1. Rh7Mg4P6 [Im-3m, no. 229], r2SCAN-relaxed structure: LAK average Fermi velocity 3.79 ×10⁵ m/s
2. H abstraction from adsorbed BH2OC(CH3)(CHC(CH3)(O)), giving BHOC(CH3)(CHC(CH3)(O))* + H*, on Cu(111): harmonic transition-state theory on rev-vdW-DF2 (remark: this method missed its lab check on barriers) log10 of the forward rate coefficient in s⁻¹ at 200 °C 7.8, log10 of the forward rate coefficient in s⁻¹ at 300 °C 8.7, log10 of the forward rate coefficient in s⁻¹ at 400 °C 9.4, log₁₀(k_−1/s⁻¹), reverse step, per site with θ = 1 for each reacting adsorbate, T = 300 °C 10.2, log10 of the reactive uptake coefficient per gas-surface collision at T = 300 °C -7.2
3. proton bound to O at the head-to-tail 90° domain wall on (101) in tetragonal PbTiO3, DW area 89 Å² per defect, defect charge state +1, frac. coords. (0.5, 0.5, 0) in the nonpolar parent cell: r2SCAN on r2SCAN+rVV10 geometries (remark: not checked against measurements; a lower bound) pristine-wall migration barrier for the same area of wall 0.047 eV
4. vanadium aluminum carbide (V2AlC) [P6_3/mmc, no. 194], vacancy-mediated migration of Cu, substitutional on the Al site, paired with V_Al: optB86b-vdW on r2SCAN geometries (remark: not checked against measurements; activation energies built on it missed their lab check) migration barrier within the (001) plane 0.79 eV, energy of the highest solute–vacancy exchange transition state above the lowest-energy solute–vacancy pair 0.76 eV
5. α-cristobalite SiO2(101) slab with single (Q3) silanols at a coverage of 4.9 nm⁻², Hf atom (in C3H7Cl2HfO; bonded to O and 2 Cl, and to 2 O of the surface) of the adsorbed product of the step O-HfCl3* + iPrOH → O-HfCl2(OiPr)* + HCl (earlier: HfCl4 binds at O-H and loses Cl as HCl), adsorbate coverage of 0.61 per nm²: PBEsol ΔSCF on r2SCAN+rVV10 geometries (remark: not checked against measurements; the product may have lower forms; less sure for a transition metal in a compound) ΔBE(Hf 4f7/2) vs. gas-phase HfCl4 (reference Hf bonded to 4 Cl) -1.58 eV
6. amorphous SiBCN with 8 at.% H (Si28B24N54C8H10 model), reaction Si-C + H2 → Si-H + H-C of one molecule with one Si-C bond, lowest value found among bonds of this type: r2SCAN+rVV10 (remark: barely checked against measurements; the glass is a bond-switching model; this glass's gap and easiest reactions may be those of defects; probably about 0.2 eV too low, to judge by coupled cluster on molecules; the attacked bond doesn't fully break) transition-state energy relative to the gas-phase molecule and pristine glass 0.81 eV
7. wurtzite AlN with Mg on 16.7% of the cation sites and Zr on 16.7% of the cation sites, stress-free, one quasi-random Al32Mg8Zr8N48 cell, single domain: DFT-r2SCAN (remark: the same calculation in r2SCAN+rVV10 missed its lab check) d33 15.5 pm/V, d31 -5.7 pm/V, d15 -3.0 pm/V, d33,f of a substrate-clamped film along the c axis 9.77 pm/V
8. gaseous CuBr, name: copper monobromide: ωB97M-V//ωB97X-D3(BJ) Cu(4s) character of the attached electron's orbital at the anion's equilibrium geometry 72 %, Br(4p) character of the attached electron's orbital at the anion's equilibrium geometry 12 %, excess-electron orbital weight outside the occupied free-atom shells (relaxed anion) 12 %, r_rms of the extra electron's orbital in the relaxed anion 2.3 Å
9. tetragonal SnO2 (P42/mnm) with 3.12% of the O atoms replaced by F (1.7×10²¹ cm⁻³), neutral dopants in a periodic supercell, undoped r2SCAN lattice parameters, without SOC: DFT-r2SCAN (remark: not checked against measurements) number of free electrons donated by each dopant atom 1
10. the reaction HF* → F* + H* on Mo(110) precovered with 7.1 F per nm², 1.12 nm² cell: r2SCAN+rVV10//rev-vdW-DF2 (remark: the same calculation in rev-vdW-DF2 missed its lab check on clean surfaces' barriers; the layer rearranges into a higher form than its reference, and a lower one may exist) reverse activation barrier from the separately adsorbed products 1.82 eV
11. amorphous phase of In-Ga-Zn-O with 1:1:2 cation stoichiometry, O atom (bonded to 1 In, 1 Ga and 1 Zn; 2.53 Å from the defect) at an O vacancy (charge +2; the missing O was bonded to 1 In, 1 Ga and 2 Zn; nearest metals Zn at 2.4 Å, Zn at 2.4 Å, Ga at 2.6 Å, Zn at 3.3 Å and Ga at 3.4 Å): LAK on r2SCAN geometries (remark: such values missed their lab check; a learned potential made the glass; includes a lasting rearrangement of the glass) C_Q (e²qQ/h) of ¹⁷O 4.83 MHz
12. Ruddlesden-Popper Ba3Zr2O7, (001) film at +2% biaxial strain, space group Cmcm, the ideal Ruddlesden-Popper cell's axes a ≤ b: DFT (LDA) (remark: the same calculation in PBEsol on the r2SCAN+rVV10 structure missed its lab check; its symmetry isn't settled) ε∞,aa 4.64, ε∞ along b 4.64, high-frequency relative permittivity parallel to the c axis 4.73
13. amorphous In-Ga-Zn oxide (In:Ga:Zn = 2:2:1), defect-free, quenched sample 3: r2SCAN ΔSCF (remark: such values missed their lab check; a learned potential made the glass) shift of the mean ΔBE (O 1s − In 3d) from its value in crystalline In2O3 0.02 eV, average O 1s − Ga 2p core-level binding energy difference minus that of crystalline β-Ga2O3 -0.42 eV, shift of the mean ΔBE (O 1s − Zn 2p) from its value in crystalline ZnO -0.43 eV
14. clean InP(001)-(2×4) in the mixed-dimer model, reaction GaCl3(g) → GaCl2* + Cl* (dissociative adsorption; GaCl2 goes to the P atom and Cl to the In atom) at the two atoms of one dimer (bare In and bare P), 2.77 nm² surface cell: r2SCAN+rVV10 ΔZPE_ads before reaction 0.02 eV, zero-point vibrational energy (ZPVE) correction to the reaction energy of the product relative to the separated reactants 0.01 eV
15. AlCl3 adsorbed on Ge(111), with one H on each top Ge atom, coverage 0.80 per nm², intact: r2SCAN+rVV10 (remark: not checked against measurements) ΔE_ads relative to ½ Al2Cl6(g) -0.01 eV
16. carbon-doped Hf0.5Zr0.5O2 in the polar Pca2_1 phase, C on 12.5% of cation sites, no applied stress, random alloy modelled by one Hf14Zr14C4O64 SQS, single-domain, axis convention: 1 the longest axis, 3 parallel to P on the fluorite-referenced branch: r2SCAN+rVV10 (remark: functionals disagree widely) piezoelectric tensor component e33 at fixed internal coordinates 0.47 C m⁻², e33, ionic part -0.99 C m⁻²
17. gas-phase dissociative electron attachment e⁻ + GeH2(NHMe2) → GeH2⁻ + HNMe2: B2GP-PLYP-D3(BJ)//ωB97X-D3(BJ) (remark: not checked against measurements) thermochemical onset at 0 K 0.22 eV
18. amorphous phase of In-Ga-Zn-O with 1:3:2 cation stoichiometry, O atom (bonded to 2 Ga and 1 Zn; 3.99 Å from the defect) at an O vacancy holding one H (charge +1; as H on metal; the missing O was bonded to 3 Ga; nearest metals Ga at 1.7 Å, Ga at 1.9 Å, Ga at 2.0 Å, Zn at 3.5 Å and Zn at 3.5 Å): DFT-r2SCAN (remark: such values missed their lab check; a learned potential made the glass) C_Q (e²qQ/h) of ¹⁷O 5.48 MHz, EFG asymmetry parameter η 0.11
19. Cu2O [Pn-3m], interstitial Zn, in the lowest form on its migration path: DFT-PBEsol (remark: a rival form or path lies close; not checked against measurements) lowest eigenvalue of the elastic dipole tensor in charge state 0 (positive for lattice expansion) -4.1 eV, second-largest principal component of the elastic dipole tensor for charge state 0 (positive if the defect expands the lattice) -1.6 eV, largest principal value of the elastic dipole tensor in charge state 0 (positive for lattice expansion) -0.2 eV
20. gas-phase conversion of Ru(dmbd)(CO)2 into RuH(dmbd)(CH3)(CO)2 through oxidative addition of CH4, dmbd: 2,3-dimethylbutadiene: transition-state theory with Eckart tunneling on ωB97M-V//ωB97X-D3(BJ) (remark: this method missed its lab check on rates; may be far slower at low pressure) log10 per-collision reaction probability (HPL, 100 °C) -12.1, log10 per-collision reaction probability (HPL, 200 °C) -10.5, log10 per-collision reaction probability (HPL, 300 °C) -9.3, log10 per-collision reaction probability (HPL, 400 °C) -8.5
21. H loss from adsorbed Mo(NH3)(CO) to give Mo(NH2)(CO)* and H* on β-Mo2N(001) with Mo/N termination: r2SCAN+rVV10//rev-vdW-DF2 (remark: this method puts whole depositions too far uphill) energy change of the surface reaction, each species adsorbed on its own -0.82 eV
22. the gas-phase dissociative ionization e⁻ + Si(CF3)F → Si(CF3)⁺ (rearranged) + F + 2 e⁻: B2GP-PLYP-D3(BJ)//ωB97X-D3(BJ) (remark: not checked against measurements) thermochemical onset at 0 K 12.75 eV
23. bare WC(0001), ending in W, bis(ethylcyclopentadienyl)ruthenium adsorbed on a full inhibitor layer of aniline (bound by aniline → C6H6N* + ½ H2; 3.4 per nm²), less one molecule per cell,, 0.88 nm² cell: rev-vdW-DF2//r2SCAN+rVV10 (remark: not checked against measurements; crowded by its periodic images) energy of molecular adsorption, with negative values meaning bound -1.21 eV
24. gas-phase dissociation MoCp(CO)(NO)⁻ → MoCp(NO)⁻ + CO: ωB97M-V//ωB97X-D3(BJ) (remark: not checked against measurements; far from the other functionals; the double hybrid and the other functionals disagree) dissociation energy D_0 2.11 eV
25. r-TiO2 (rutile phase), pseudomorphic (111) layer on IrO2, SG Cm, ideal rutile axes a ≤ b, monodomain, 0 K, const. strain: DFT-PBEsol (remark: the same calculation in r2SCAN+rVV10 missed its lab check; functionals disagree on whether it's polar; the cell is polar, so this may be a frozen ferroelectric's response; its symmetry isn't settled; r2SCAN+rVV10 missed a lab check of how strain shifts anatase's soft mode; undoped rutile TiO2 comes out much too soft) out-of-plane induced polarization at 1 MV/cm (softer sense) 23.00 μC/cm², dielectric energy storage density under 1 MV/cm perpendicular to the film for the softer field sign 8.75 J/cm³
26. clean α-Al2O3(0001) surface, Hf atom (in C9H24HfN3; bonded to 3 N, and to 3 O of the surface) of the adsorbed product of the step Hf(NEtMe)4 → Hf(NEtMe)3* + NEtMe*, adsorbate coverage of 0.73 per nm²: PBEsol ΔSCF on r2SCAN+rVV10 geometries (remark: not checked against measurements; the product may have lower forms; less sure, as electrons probably drifted into a level that the hole pulls down; less sure for a transition metal in a compound) hafnium 4f7/2 photoemission binding-energy shift ΔEb, referenced to Hf bound to 4 N in tetrakis(ethylmethylamino)hafnium gas 1.47 eV
27. SiClCH3* → CH3* + SiCl* on Ni-terminated δ-Ni2Si(100) (lattice parameters b < a < c): RPBE//rev-vdW-DF2 intrinsic activation energy of the surface step, from the adsorbed reactant 0.77 eV
28. 4H-silicon carbide, F dopant on a C site next to interstitial F, 4H polytype, charge 0, on the C site with 4 Si at 1.89 Å, atom: Si with 1 F at 1.74 Å and 3 C at 1.83 to 1.85 Å, 1.7 Å from the defect: HSE06 ΔSCF on r2SCAN geometries (remark: such values missed their lab check; the frozen core may make Si's shifts 10 to 20% too large; less sure, as charge may have moved towards the hole) ΔEB(Si 2p) relative to the same site in the perfect lattice 0.38 eV, Si 2p binding energy minus its site-averaged value in the defect-free lattice 0.36 eV
29. Si in place of Zr at the 180° domain wall on (100) in polar orthorhombic (Pca21) ZrO2, with the tetragonal pattern reversed and the polar layers in register, charge 0, defect at (0, 0, 0) of the non-polar parent's cell, one defect per 51 Å² of wall, wall moving with oxygen crossing the cation plane: LDA on r2SCAN+rVV10 geometries (remark: not checked against measurements) pristine-wall migration barrier for the same area of wall 0.103 eV
30. InGaZnO4 (R3m) with Ce on 25% of the Ga sites (3.1×10²¹ cm⁻³), crystal with Ga and Zn in separate layers, periodic array of neutral dopants, at the undoped r2SCAN lattice, no spin-orbit coupling: TASK on r2SCAN geometries (remark: not checked against measurements; dopant states pin the Fermi level, so the carrier count is an estimate) magnetic moment per dopant atom 0.88 μ_B, Ce local moment 0.65 μ_B, mag. moment on the atoms bonded to Ce -0.07 μ_B
31. cerium-doped ZrO2 in the polar Pca2_1 phase, Ce on 6.25% of cation sites, Zr30Ce2O64 SQS (one configuration), (001) film strained biaxially by 0%, collective polarization reversal, anions crossing the cation planes, Pbcm-mediated: r2SCAN+rVV10 mean anion travel with respect to the cation sublattice 0.722 Å, Z* of an anion averaged over its travel -2.03 e
32. amorphous In-Ga mixed oxide with a molar In-to-Ga ratio of 1:1, In atom (bonded to 6 O; 3.51 Å from the defect) at interstitial H (charge -1; as a hydroxyl; nearest metals Ga at 2.5 Å, In at 2.6 Å, In at 2.8 Å, In at 2.9 Å and In at 3.0 Å): DFT-r2SCAN (remark: not checked against measurements; a learned potential made the glass; metals trap two of the electrons, and in HSE06 such forms are almost never as stable as charge +1; includes a lasting rearrangement of the glass; without the cell's charged background, about 0.2 eV higher per unit of positive charge; with the core hole its sign may differ) initial-state contribution to the In 1s binding energy shift from the average over In atoms in the defect-free film -0.18 eV, In 1s BE shift (initial state only, same atom, defective minus pristine) 0.01 eV